With PBEsol + non-self-consistent spin-orbit coupling on rescaled r²SCAN geometries, we obtain for an unsupported 0.18-nm-thick nanosheet with (010) faces, made of platinum silicide (Pnma) (1-atomic-layer slab, [100] transport direction, 300 K) (remark: not checked against measurements; as cut, the layer is separate chains rather than a bonded sheet; partly reconstructed from the ideal cut) a ballistic conductance per width (Fermi level shifted by -0.2 eV) of 1.63 G₀/nm, a ballistic conductance per width (Fermi level shifted by -0.1 eV) of 1.27 G₀/nm, a ballistic conductance per width (Fermi level shifted by +0.1 eV) of 0.707 G₀/nm and a ballistic conductance per width (Fermi level shifted by +0.2 eV) of 0.859 G₀/nm.
Calculations on the aqueous cleavage of the Si-P bond of SiH2(OH)-PH2 (a cluster model of phosphorus-doped silicon) by HF (microsolvated by 3 extra waters, 1 mol/L etchant, associative route) with ωB97M-V/C-PCM//B3LYP-D4 (remark: this method missed its lab check; in ωB97M-V/SMD it lies below a neighboring minimum, so is no barrier from that side) yield a Gibbs energy of the second transition state relative to the separated reactants (Si-P breaks and H transfer, 25 °C) of 53.4 kJ/mol.
Calculations on an ordered monolayer of the aminosilane C12H29NSi (O-H* + R-SiMe2(NMe2) → O-SiMe2R* + HNMe2, R = octyl) on OH-terminated α-Al2O3(0001) with a bridging OH density of 15.3 nm⁻² (2-molecule cell, 2.56 molecules/nm²) with r²SCAN+rVV10 on rev-vdW-DF2 geometries (remark: not checked against measurements) yield a reaction energy per molecule (from the uncoated surface and the gas, negative if favourable) of -0.84 eV.
Calculations on the gas-phase reaction SiH3N(C(CH3)(NCH(CH3)2))(CH(CH3)2) → SiH3N(C(CH3)(NCHCH3))(CH(CH3)2) + CH3 with a collision-limit estimate on ωB97M(2)//PBE0-D3(BJ) with Lindemann falloff (remark: not checked against measurements) yield a log10 of an upper bound on the rate constant in s⁻¹ (300 °C, in 100 Pa of N2) of -10.4.
With HSE06 (partly with r²SCAN force constants) + T-matrix and Boltzmann transport, we obtain for interstitial Cl in 3C-SiC (F-43m) (charge +1, no free-carrier scattering) (remark: the same calculation in r2SCAN missed its lab check on dopants that give free carriers; the defect's scattering is probably a little low; may not be converged in the phonon mesh; from a small supercell, whose images affect the defect strongly) a lattice thermal conductivity at 300 K (1e17 defects/cm³) of 539 W/(m K), a lattice thermal conductivity at 300 K (1e18 defects/cm³) of 522 W/(m K), a lattice thermal conductivity at 300 K (1e19 defects/cm³) of 430 W/(m K), a lattice thermal conductivity at 300 K (1e20 defects/cm³) of 246 W/(m K) and a lattice thermal conductivity at 300 K (1e21 defects/cm³) of 110 W/(m K).
Calculations on a C atom (in CH3Zn; bonded to 3 H and Zn) of reacted ZnMe2 (split into CH3Zn (on Co) and CH3 (on Si)) on clean Si-Co-Si trilayer-terminated CoSi2(111) (surface coverage 0.91 nm⁻²) with PBEsol ΔSCF on r²SCAN+rVV10 geometries (remark: its lab check passed, but had no case like this; other products may be lower) yield a core-level C 1s binding energy (from the Fermi level, calibrated to one measured line) of 283.11 eV.
With DFT (r2SCAN), we obtain for Y on Ga's site in wurtzite GaN (P63mc) a distance from the Y atom to its nearest neighbour, N (charge 0) of 2.17 Å and a displacement of the Y atom from the lattice site (charge 0) of 0.04 Å.
Calculations on vacancy-compensated Sc-doped Pca2₁ Hf0.5Zr0.5O2, Sc on 6.25% of cation sites and vacancies on 1.56% of O sites ((111) film, -1% biaxial strain, one Hf15Zr15Sc2O63 SQS) with DFT (r2SCAN) (remark: not checked against measurements) yield a lattice constant a of 5.228 Å, a lattice constant b of 5.030 Å and a lattice constant c of 5.081 Å.
With DFT (r2SCAN), we obtain for vacancy-assisted Ge migration in tantalum carbide (Fm-3m) (replacing carbon, with a carbon-site vacancy as its partner) (remark: not checked against measurements; activation energies built on it missed their lab check) a migration barrier (in all three dimensions) of 3.76 eV and a top of the highest hop in which the guest moves (above the lowest guest-vacancy pair) of 3.76 eV.
Calculations on an O atom (bonded to 2 Ga and 1 Zn; 2.82 Å from the defect) (the lower in coupling of 2 such) at an O vacancy holding one H (charge -1; as H on metal; the missing O was bonded to 2 Ga and 1 Zn; nearest metals Ga at 1.6 Å, Zn at 1.6 Å, Ga at 1.9 Å, Zn at 3.6 Å and Ga at 3.8 Å) in amorphous InGaZnO4 (a-InGaZnO4) with DFT (r2SCAN) (remark: such values missed their lab check; a learned potential made the glass; metals trap two of the electrons, and in HSE06 such forms are almost never as stable as charge +1; includes a lasting rearrangement of the glass; the sign means little, as η is near 1) yield a quadrupole coupling C_Q of ¹⁷O of -3.36 MHz and a field-gradient asymmetry η of 0.99.
Calculations on the gas-phase dissociative ionization e⁻ + ZnMe2(NH3) → ZnMe2⁺ + NH3 + 2 e⁻ with B2GP-PLYP-D3(BJ)//ωB97X-D3(BJ) (remark: not checked against measurements) yield a thermochemical threshold energy at 0 K of 9.16 eV.
Calculations on gaseous WI3 (name: tungsten triiodide) with binary-encounter-Bethe (BEB) theory on Hartree-Fock orbitals with an ωB97M-V threshold (remark: not checked against measurements; Hartree-Fock's electronic state may differ from DFT's) yield a peak total electron-impact ionization cross section of 20.0 Å² and an electron energy at the peak of the ionization cross section of 56 eV.
With optB88-vdW//rev-vdW-DF2, we obtain for *CH3CH2CH2CH2 → *CH3CH2CH2CH + *H over Rh(111) (remark: the same calculation in rev-vdW-DF2 missed its lab check) an activation barrier from the adsorbed reactant of 0.46 eV.
With ωB97M-V/C-PCM//B3LYP-D4, we obtain for Ge–N bond cleavage in Ge(OH)3-NH2 (a cluster model of the oxidized germanium nitride surface) by F⁻ in aqueous solution (microsolvated by 3 extra waters, 1 mol/L etchant, associative route) (remark: this method missed its lab check; the change with temperature is unreliable) a log10 of the Eyring rate per bond in s⁻¹ (80 °C, 1 mol/L of etchant) of 6.6.
Calculations on interstitial Co in diamond cubic Si (Fd-3m) (in its lowest form at each charge) with hybrid DFT (HSE06) (remark: the spin is unsure) yield a transition level above the valence band top at a hydrostatic volume change of +1.5% (+1/0) of 1.090 eV.
With PBEsol ΔSCF on r²SCAN+rVV10 geometries, we obtain for an N atom (in a molecule with no bond to the surface; bonded to 2 C and Si; accepting an H bond from O; one of 2 alike) of intact adsorbed SiH2(NEt2)2 on hydroxylated α-cristobalite SiO2(101) (single silanols, 4.9 OH/nm²) (surface coverage 0.61 nm⁻²) (remark: its lab check passed, but had no case like this) a core-level N 1s binding energy (from the vacuum level of the adsorbate-free surface, calibrated to one measured line) of 404.35 eV.
Calculations on the gas-phase reaction Pt(MeCp)Me3 + NH3 → PtMe3(NH2) + MeCpH with ωB97M-V//PBE0-D3(BJ) (remark: not checked against measurements; the saddle lies below the separated products; the barrier from the reactants' complex may be much higher) yield an activation enthalpy at 298 K (one step, from separated reactants) of 121.7 kJ/mol, a Gibbs energy of activation at 298 K and 1 bar (one step, from separated reactants) of 171 kJ/mol, a Gibbs energy of activation at 500 K and 1 bar (one step, from separated reactants) of 204 kJ/mol and a Gibbs energy of activation at 700 K and 1 bar (one step, from separated reactants) of 237 kJ/mol.
Calculations on wurtzite Al0.75Sc0.25N alloyed with Y at 8.33% of the cation sites ((0001) film, -3% biaxial strain, Al32Sc12Y4N48 SQS cell, homogeneous polarization switching via the h-BN-like structure) with DFT (r2SCAN) yield a spontaneous polarization (half the charge switched along c) of 126.9 μC/cm².
Calculations on SiCl2CH3(ads) → CH3(ads) + SiCl2(ads) on Mo3Si(110) with Si termination with rev-vdW-DF2 (remark: not checked against measurements) yield a reaction energy (each species adsorbed separately) of 0.27 eV.
Calculations on the aqueous cleavage of the Si-O bond of Si(OH)F2-OH by H3PO4 (3 further explicit waters, etchant at 1 mol/L, associative path) with ωB97M-V/C-PCM//B3LYP-D4 (remark: this method missed its lab check; in ωB97M-V/SMD it lies below a neighboring minimum, so is no barrier from that side) yield a Gibbs energy of the second transition state relative to the separated reactants (H transfer, 25 °C) of 20.6 kJ/mol.
Calculations on the exit-channel complex of the gas-phase RhCl3 + Zn(C2H5)2 → Rh(C2H5)Cl2 + Zn(C2H5)Cl ligand exchange (singlet spin state) with ωB97X-D3(BJ) yield a Rh-Cl distance (bond that the reaction breaks) of 2.39 Å, a Rh-Cl Mayer bond order (bond that the reaction breaks) of 0.58, a Zn-C distance (bond that the reaction breaks) of 4.21 Å, a Zn-C Mayer bond order (bond that the reaction breaks) of 0.00, a Rh-C distance (bond that the reaction forms) of 1.98 Å and a Rh-C Mayer bond order (bond that the reaction forms) of 1.01.
Calculations on the reaction AlCpCl2* → AlCl2* + (Cp)* on Al-terminated θ-CuAl2(001) with optB88-vdW//rev-vdW-DF2 (remark: the same calculation in rev-vdW-DF2 missed its lab check) yield an activation barrier from the adsorbed reactant of 0.34 eV and an energy of the transition state relative to the gas-phase reactant of -1.55 eV.
Calculations on the gas-phase reaction Ru(chd)(CO)3 → Ru(chd)(CO)2 + CO (chd: 1,3-cyclohexadiene) with RPBE//PBE0-D3(BJ) (remark: the same calculation in ωB97M-V missed its lab check) yield a reaction enthalpy at 298 K of 144.3 kJ/mol.
With DFT (r2SCAN), we obtain for Ir self-diffusion along the coincidence interface of Ir(111) with Si-terminated 3C-SiC(111) (4:3 surface unit cells, twist angle 30°, in-plane strain in SiC of 1.9% and 1.9%) (remark: this method missed its lab check; an idealized interface) a migration barrier of the Ir vacancy (along [-101]) of 2.51 eV, a migration barrier of the Ir vacancy (along [1-21]) of 2.51 eV, a migration barrier of the Ir self-interstitial (along [-101]) of 1.31 eV and a migration barrier of the Ir self-interstitial (along [1-21]) of 1.31 eV.
Calculations on MoCl5 adsorbed on TiN(100) (clean surface) (cell footprint 1.16 nm²) with RPBE//r²SCAN+rVV10 (remark: not checked against measurements) yield a molecular adsorption energy (negative if bound) of -3.85 eV.
With transition-state theory on RPBE//r²SCAN+rVV10, we obtain for the reaction OH* + MeSO3H → O3SMe* + H2O (surface group's replacement) on rutile SnO2(110), hydroxylated with 4.7 terminal OH/nm² and 4.7 bridging OH/nm² (cell cross-section 1.29 nm² parallel to the surface) (remark: not checked against measurements; sensitive to the slab's thickness) a log10 of the rate of crossing the barrier in s⁻¹ (from the gas at 1 Torr, per free site, 100 °C) of -9.0, a log10 of the rate of crossing the barrier in s⁻¹ (from the gas at 1 Torr, per free site, 200 °C) of -7.1, a log10 of the rate of crossing the barrier in s⁻¹ (from the gas at 1 Torr, per free site, 300 °C) of -5.9, a log10 of the rate of crossing the barrier in s⁻¹ (from the gas at 1 Torr, per free site, 400 °C) of -5.1, a log10 of the rate constant of crossing the barrier in s⁻¹ (from an intermediate, 100 °C) of 2.0 and a log10 of the rate constant of crossing the barrier in s⁻¹ (from an intermediate, 200 °C) of 4.2.
Calculations on Zn on Sn's site in free-standing monolayer SnS (puckered) with r²SCAN+rVV10 yield a most stable charge with Fermi level in mid gap of 0.00 e.
Calculations on the gas-phase dissociative electron attachment e⁻ + TaCl4Br → TaCl3Br⁻ + Cl with B2GP-PLYP-D3(BJ)//ωB97X-D3(BJ) (remark: not checked against measurements; a ground state's spin is unsure) yield a thermochemical threshold energy at 0 K of 1.90 eV.
Calculations on an isolated neutral Cl–Rh atom pair (most stable electronic state found within the spin-unrestricted approach) with scalar-relativistic ωB97M-V (remark: unlike r2SCAN's) yield a net number of unpaired spins (0.35 Å apart) of 0.00 and a net number of unpaired spins (1 Å apart) of 0.00.
Calculations on the reaction O-H* + MoCl5 → O-MoCl4* + HCl at a full inhibitor layer of bis(dimethylamino)dimethylsilane (bound by SiMe2(NMe2)2 + H* → SiC4H12N* + C2H7N; 1.4 per nm²) on Cu2O(100) with 5.6 bridging OH per nm² (a model of copper's native oxide) (1.43 nm² cell, gas at 10 Pa) with transition-state theory on rev-vdW-DF2//r²SCAN+rVV10 (remark: not checked against measurements; an unconfirmed saddle; with estimated vibrations) yield a log10 of the net rate per site in s⁻¹, ignoring competing reactions (250 °C) of 4.1, a log10 of the net rate per site in s⁻¹, ignoring competing reactions (400 °C) of 4.1 and a log10 of the net rate per site in s⁻¹, ignoring competing reactions (550 °C) of 4.0.
With r²SCAN with spin–orbit coupling, we obtain for Tl5Y3 (Cmcm) (r2SCAN-optimized geometry with lattice parameters b < a < c) a ballistic conductance per area (across the (001) plane) of 0.252 ×10¹⁵ S/m², a ballistic conductance per area (across the (100) plane) of 0.294 ×10¹⁵ S/m², a ballistic conductance per area (across the (010) plane) of 0.257 ×10¹⁵ S/m², a ballistic conductance per area (across the (110) plane) of 0.275 ×10¹⁵ S/m², a ballistic conductance per area (across the (101) plane) of 0.267 ×10¹⁵ S/m² and a ballistic conductance per area (across the (011) plane) of 0.268 ×10¹⁵ S/m².
With optB88-vdW//rev-vdW-DF2, we obtain for *NHN → *NH + *N over Ir(211) (remark: not checked against measurements) a reaction energy (each species adsorbed separately) of -1.10 eV.